Y3Ge7 (Cmmm) by DFT (r2SCAN) -> formation energy -0.54 eV/atom
Y2CoNi4Si3 (P-4m2) by mBEEF (remark: doubtful: it includes the strain energy of another functional's geometry) -> formation energy -0.71 eV/atom
NbRh2Al (Fm-3m) by BLYP -> formation energy -0.65 eV/atom
Ti4RuNiAl6 (Imm2) by DFT (PBEsol) -> formation energy -0.46 eV/atom
Hf2MgSi2 (Immm) by PET-OMat-S (machine-learned potential) -> formation energy -0.54 eV/atom
AgVI4 (C2) by DFT (LDA) (remark: doubtful: it includes the strain energy of another functional's geometry) -> formation energy -0.63 eV/atom
Co2Fe2PtNi3 (I4mm) by WC (remark: doubtful: it includes the strain energy of another functional's geometry) -> formation energy -0.06 eV/atom
Hf2TaVGe2 (Immm) by hybrid DFT (HSE06) -> formation energy -0.72 eV/atom